Simulation summary

When a free-standing (001) nanofilm (thickness 2.98 nm) of TiSi$_2$ [Fddd] (slab of 14 atomic planes at 300 K, current flow parallel to [1$\bar{1}$0], indexed with a shortest and c longest) is calculated with RPBE on rescaled r²SCAN geometries (remark: not checked against measurements), the ballistic conductance per unit width at E − E$_F$ = -0.2 eV is 21.0 G₀/nm, the ballistic conductance per unit width at E − E$_F$ = -0.1 eV is 19.7 G₀/nm, the ballistic conductance per unit width at E − E$_F$ = +0.1 eV is 18.7 G₀/nm and the ballistic conductance per unit width at E − E$_F$ = +0.2 eV is 19.5 G₀/nm.
When V_In near the a-Al$_2$O$_3$/a-In$_3$GaZn$_2$O$_8$ interface (depth in a-In$_3$GaZn$_2$O$_8$ = 2.3 Å, relative to interface 1) is calculated with DFT-r2SCAN (remark: one site in one model; a metastable level in HSE06; the glass itself may hold the carrier; includes a wider rearrangement of the stack; the same calculation in HSE06 missed its lab check), the (-1/-2) charge transition level above the VBM of amorphous In$_3$GaZn$_2$O$_8$ is 0.99 eV and the (-2/-3) charge transition level above the VBM of amorphous In$_3$GaZn$_2$O$_8$ is 0.98 eV.
When gaseous SnMe3(CF3) (name: trimethyl(trifluoromethyl)tin) is calculated with B2GP-PLYP-D3(BJ)//ωB97X-D3(BJ) (remark: not checked against measurements; the ion is at best metastable; a dipole-bound anion wouldn't show in this basis), the adiabatic electron affinity (AEA) is -0.13 eV.
When a Ga atom (bonded to 4 O; 2.98 Å from the defect) at an O vacancy (charge +2; the missing O was bonded to 1 In, 1 Ga and 1 Zn; nearest metals Ga at 2.1 Å, Zn at 2.1 Å, In at 2.5 Å, Ga at 3.0 Å and Zn at 3.4 Å) in am-InGaZnO$_4$ is calculated with LAK on r²SCAN geometries (remark: such values missed their lab check; a learned potential made the glass), the ⁷¹Ga quadrupole coupling constant (C_Q) is -17.2 MHz.
We ran r²SCAN+rVV10 on rescaled rev-vdW-DF2 geometries on subsurface interstitial B under the Ru(0001) surface (1.7 B atoms/nm², most stable site 2.15 to 4.3 Å deep) (remark: the same calculation in rev-vdW-DF2 missed its lab check on pure metals) and found that its formation energy of absorbed B from gas-phase BH$_3$ with 3/2 H$_2$(g) as by-product (negative means exothermic) is 0.23 eV and its ΔE vs. B(ads) is 1.38 eV.
When an O atom (bonded to 2 In, 1 Ga and 1 Zn; 3.15 Å from the defect) at an O vacancy holding one H (charge -1; as H on metal; the missing O was bonded to 1 In, 1 Ga and 1 Zn; nearest metals Ga at 1.7 Å, In at 2.1 Å, Zn at 2.5 Å, Ga at 2.9 Å and Ga at 3.1 Å) in amorphous mixed oxide of indium, gallium and zinc in the atomic proportions 1:2:1 is calculated with DFT-r2SCAN (remark: such values missed their lab check; a learned potential made the glass; it may ionize in a larger cell; metals trap two of the electrons, and in HSE06 such forms are almost never as stable as charge +1), the NQCC C_Q for ¹⁷O is -2.18 MHz and the electric field gradient asymmetry parameter is 0.60.
We ran BEEF-vdW on rescaled rev-vdW-DF2 geometries on interstitial O in the Pd(100) subsurface (1.6 O/nm², most stable site at depth ≤ 2.15 Å) (remark: the same calculation in rev-vdW-DF2 missed its lab check on pure metals) and found that its energy of absorption of oxygen with respect to gaseous H$_2$O minus H$_2$ (negative when exothermic) is 2.31 eV and its ΔE vs. O(ads) is 1.03 eV.
When the aqueous-phase reaction between OH⁻ and SiH(OSiH$_3$)$_2$–OSiH$_3$ (hydrogen silsesquioxane cluster model) that breaks the Si–O bond (associative pathway, 3 additional explicit waters, etchant concentration 1 mol/L) is calculated with ωB97M-V/C-PCM//B3LYP-D4 (remark: this method missed its lab check), the overall free-energy barrier ΔG‡ (25 °C, largest climb from the reactants or any earlier minimum) is 39.7 kJ mol⁻¹ and the log10(k$_{Eyring}$/s⁻¹) per bond at 25 °C with 1 mol/L etchant is 5.8.
When gaseous (CH3)2CHNHC(N(CH3)2)NC(CH3)2 is calculated with ωB97M-V//ωB97X-D3(BJ) (remark: not checked against measurements), the IE_ad is 4.18 eV.
We ran DFT (LDA) on Ce-alloyed polar Pca2₁ Hf$_{0.5}$Zr$_{0.5}$O$_2$ with Ce on 6.25% of cation sites (film orientation (001), biaxial strain 0%, one Hf$_{15}$Zr$_{15}$Ce$_2$O$_{64}$ SQS, switching path: uniform, via Pbcm, oxygen through the cation planes) (remark: not checked against measurements) and found that its transition-state energy for polarization switching, relative to the initial polar state is 148.3 meV per formula unit, its end-point energy difference of the switching path (final minus initial) at fixed dopant arrangement is 0.0 meV per formula unit and its ferroelectric polarization P$_s$ along c, half of the total reversal 2P_s is 68.8 μC/cm2.
We ran PBEsol on rescaled r²SCAN geometries on an unsupported nanowire of diameter 0.43 nm with its axis along [100], made of Ir [Fm$\bar{3}$m] (4 atoms in one repeat length) and found that its electronic density of states at the Fermi energy, N(E$_F$) is 2.10 states/(eV atom).
When cyclo[CH(O)CH$_2$CH$_2$CHCHCH$_2$CH$_2$CH]_ads → cyclo[C(O)CH$_2$CH$_2$CHCHCH$_2$CH$_2$CH]_ads + H_ads at the copper (111) surface is calculated with r²SCAN+rVV10//rev-vdW-DF2 (remark: not checked against measurements), the ΔE of reaction with adsorbates at infinite separation is -0.40 eV.
We ran harmonic transition-state theory on optB88-vdW//rev-vdW-DF2 on the reaction AlH(EtCp)* → Al(EtCp)* + H* on Al/Ir-terminated IrAl(110) (remark: the same calculation in rev-vdW-DF2 missed its lab check on barriers; DFT didn't follow the whole path) and found that its log10 of the forward rate coefficient in s⁻¹ at 200 °C is 6.0, its log10 of the forward rate coefficient in s⁻¹ at 300 °C is 7.2, its log10 of the forward rate coefficient in s⁻¹ at 400 °C is 8.0 and its log10 of the backward rate constant in site⁻¹ s⁻¹ at 300 °C and unit coverages is -0.5.
We ran DFT-HSE06 on a vacancy on the N sublattice in sinoite (Si$_2$N$_2$O) (charge 0, spin 1/2, about C1 symmetry, nucleus: Si with 1 O at 1.65 Å and 2 N at 1.77 Å, 2.77 Å from the atom with the most spin) (remark: a lower, rearranged state exists; the state is in doubt; the isotropic part lacks core polarization) and found that its ²⁹Si isotropic hf coupling (A$_{xx}$ + A$_{yy}$ + A$_{zz}$)/3 is 58.1 MHz and its ²⁹Si dipolar hyperfine coupling T (A∥ = a$_{iso}$ + 2T) is -8.61 MHz.
When the gas-phase dissociative ionization e⁻ + GeEtCl2 → GeCl2⁺ + C2H5 + 2 e⁻ is calculated with B2GP-PLYP-D3(BJ)//ωB97X-D3(BJ) (remark: not checked against measurements), the 0 K thermochemical threshold energy is 11.26 eV.
We ran rev-vdW-DF2 on the band of the rock of CH3 bonded to C (mixed with the N-C stretch of CH3 bonded to N; the lower in wavenumber of 2 such; one mode per cell) at the reacting site after the step Si-H* + Hf(NEtMe)4 → Si-NEtMe* + HfH(NEtMe)3 on Si(100)-(2×1):H with one H bonded to each Si of every dimer (supercell cross-section 1.2 nm²) (remark: the product may have lower forms) and found that its harmonic wavenumber is 990 cm^-1.
When an inhibitor layer of 3-hexyne (bound by hexyne + H* → C6H11*) on amorphous TiO2 with 4.1 OH per nm² (1.46 nm² cell) is calculated with r²SCAN+rVV10 (remark: this method missed its lab check on layers' densities and losses; one patch of a glass that a learned potential made; sensitive to the site), the saturation coverage, until sites run out or further molecules gain over 0.7 eV less than the first is 2.7 molecules per nm².
We ran scalar-relativistic CCSD(T) on a single gas-phase pair of neutral W and Pb atoms (lowest electronic state found, unrestricted calculation) (remark: unlike r2SCAN's) and found that its net number of unpaired electrons at 1.2 Å is 0.00 and its net number of unpaired electrons at 2.2 Å is 2.
We ran PBEsol ΔSCF on HSE06 geometries on an O atom (bonded to 2 Si at 1.61 to 1.68 Å with an angle of 131°; 3.1 Å from the defect's centre; 1.5 Å into the amorphous SiO2 from the interface) at a Si dangling bond (backed by three Si, a centre of the Pb family) (charge -1; 0.7 Å into the Si from the interface) in a stack of SiO$_2$ film on the Si(001) substrate in model 3 (remark: atoms' shifts narrowly missed their lab check; one small model of the interface) and found that its XPS binding-energy shift of O 1s from the same atom's defect-free value is -0.61 eV, its O 1s binding-energy shift excluding final-state screening, vs. the same atom with no defect is -0.56 eV and its O 1s ΔBE, final-state part (with defect minus without, same atom) is -0.05 eV.
We ran harmonic transition-state theory on RPBE//rev-vdW-DF2 on the decomposition of surface-bound AlH$_2$Cl to surface-bound AlH$_2$ and chlorine adatom on Mo(110) (remark: no saddle, as the path falls straight to the products) and found that its log10 of the forward rate coefficient in s⁻¹ at 200 °C is 8.8, its log10 of the forward rate coefficient in s⁻¹ at 300 °C is 9.4, its log10 of the forward rate coefficient in s⁻¹ at 400 °C is 9.8, its log10 of the backward rate constant in site⁻¹ s⁻¹ at 300 °C and unit coverages is 10.0 and its log10 of the reactive uptake coefficient per gas-surface collision at T = 300 °C is 0.0.
When a surface In atom (bonded to 5 O, and to N of the adsorbate; 1.2 Å below the adsorbate-free surface's top heavy atom) beside the adsorbed product of the step OH* + aniline → NHPh* + H2O on hydroxylated bixbyite In2O3(111), with 3.4 bridging OH per nm² (coverage 0.56 per nm²) is calculated with r²SCAN ΔSCF on r²SCAN+rVV10 geometries (remark: its calibration, in a metal, may not carry over; the product may have lower forms), the binding energy E$_b$ of the indium 3d5/2 level with respect to the vacuum level of the surface without adsorbates (calibrated to one measured line) is 448.37 eV.
When Co on the Si sublattice at the coincidence-site interface of B20 CoSi(001) and O-terminated α-quartz SiO$_2$(0001) (substituting on the most open Si site, one antisite atom per 1.54 nm², matched at 8:7 surface cells, rotated by 0°, SiO2 strained by 2.9% and 1.8%) is calculated with DFT-r2SCAN (remark: not checked against measurements; an idealized interface, with no sites tried inside the SiO2; the partner has distorted; the host has moments that may be an artifact; the interface was relaxed in a higher electronic state), the solute segregation energy, referenced to a substitutional site in bulk CoSi (negative values favour segregation) is -0.66 eV.
When perovskite-phase GdScO$_3$ ((001) thin film, -2% in-plane biaxial strain, P21/m, pseudocubic setting with a ≤ b, single domain, clamped cell, 0 K) is calculated with r²SCAN+rVV10 with PBEsol's Born charges and ε∞ (remark: not checked against measurements), the average static dielectric constant is 24.0, the zero-frequency dielectric constant for E ⊥ film plane is 26.5, the static relative permittivity along the a axis is 20.2, the ε$_b$(0) is 25.5 and the static dielectric tensor component ε$_{cc}$ is 26.4.
We ran HSE06-D3(BJ)//r²SCAN+rVV10 on the etch step (*O)2SiF2 + H2O(g) + H2O(g) → (*O)SiF2(OH) + *OH + H2O(g) (H2O breaking the Si-O back bond, with a second H2O as the proton's relay; once the site has reacted with 1 HF) on noncrystalline SiO$_2$ surface with 4.1 OH per 100 Å² (1.45 nm² slab cell, reaction at the Si with starting bonds of 1.57 and 1.58 Å to F and 1.60 and 1.61 Å to O, of which the 1.61 Å one is cleaved) (remark: r2SCAN+rVV10 missed its lab check on barriers; one patch of a glass that a learned potential made; one site of one small amorphous model; the surface is metastable, as it has a lower form) and found that its barrier height ΔE‡ above the adsorbed pre-reaction complex is 0.98 eV, its ΔE$_{TS}$ vs. isolated reactants is -0.40 eV and its effective barrier (largest energy rise from an earlier to a later state along the pathway, including desorption) is 0.98 eV.
We ran HSE06 on r²SCAN+rVV10 geometries on C in place of N at the 180° domain wall on (10-10) in wurtzite AlN (the zigzag inversion boundary IDB*, at +2% biaxial strain across the polar axis, charge -1, one defect per 93 Å² of wall) (remark: not checked against measurements; uncorrected for its images' field, which can attract the wall) and found that its binding energy between defect and domain wall, E$_b$ > 0 for attraction is 0.029 eV and its magnitude of the defect energy difference between the two domains is 0.000 eV.
When a single gas-phase pair of neutral Cu and Zr atoms (collision treated classically, repulsive wall only, lowest state found, as a function of relative translational energy) is calculated with scalar-relativistic ωB97M-V (remark: not checked against measurements), the transport cross-section σ$_{tr}$ at E = 100 eV is 3.84 Å², the transport cross-section σ$_{tr}$ at E = 300 eV is 2.42 Å², the transport cross-section σ$_{tr}$ at E = 1000 eV is 1.38 Å² and the transport cross-section σ$_{tr}$ at E = 3000 eV is 0.734 Å².
When an adsorption layer of OH on the (210) facet of TiSi (silicon termination, cell edges b < c < a) (cell cross-section 0.97 nm^2) is calculated with rev-vdW-DF2 (remark: the surface itself rearranges), the Φ at 16.4 adsorbates per nm² is 2.95 eV and the Δq$_{Bader}$ per adsorbate (mean, negative for electron gain) at 16.4 nm⁻² is -0.79 e.
When gaseous RuBr4 (name: ruthenium tetrabromide) is calculated with ωB97M-V//ωB97X-D3(BJ), the Ru 4d weight in the hole orbital created by vertical ionization is 54 %, the Br 4p weight in the hole orbital created by vertical ionization is 46 % and the root-mean-square radius of the orbital emptied on vertical ionisation is 1.9 Å.
When the gas-phase DEA reaction TiFCl$_3$ + e⁻ → TiFCl$_2$ + Cl⁻ is calculated with r²SCAN-D4//ωB97X-D3(BJ) (remark: not checked against measurements), the 0 K thermochemical threshold energy is 0.64 eV.
We ran HSE06 ΔSCF on the mean line of the regular O atoms inside the amorphous InGa3Zn2O8 in a stack of amorphous Al$_2$O$_3$ film on amorphous InGa$_3$Zn$_2$O$_8$ (remark: one small model of the interface) and found that its O 1s BE vs. amorphous InGa$_3$Zn$_2$O$_8$ VBM (calibrated to one measured line) is 528.02 eV.
We ran PBEsol ΔSCF on r²SCAN+rVV10 geometries on a Mo atom (in ClMoO2; bonded to 2 O and Cl, and to Ge of the surface) of the adsorbed product of the step Ge-H* + MoO2Cl2 → Ge-MoO2Cl* + HCl on Ge(100)-(2×1):H with H–Ge–Ge–H dimers (0.78 nm⁻² coverage) (remark: its lab check passed, but had no case like this; its calibration, in a metal, may not carry over; the product may have lower forms; less sure, as electrons probably drifted into a level that the hole pulls down; less sure for a transition metal in a compound) and found that its binding energy E$_b$ of the molybdenum 3d5/2 level with respect to the vacuum level of the surface without adsorbates (calibrated to one measured line) is 234.85 eV.
When an O atom (bonded to 4 In; 3.01 Å from the defect) at interstitial H (charge +1; as a hydroxyl; nearest metals Zn at 2.3 Å, Zn at 2.6 Å, Zn at 2.7 Å, In at 2.8 Å and In at 2.8 Å) in amorphous mixed oxide of indium, gallium and zinc in the atomic proportions 4:2:3 is calculated with DFT-r2SCAN (remark: not checked against measurements; a learned potential made the glass; without the cell's charged background, about 0.2 eV higher per unit of positive charge; with the core hole its sign may differ), the initial-state contribution to the O 1s binding energy shift from the average over O atoms in the defect-free film is 0.77 eV and the O 1s BE shift (initial state only, same atom, defective minus pristine) is 0.05 eV.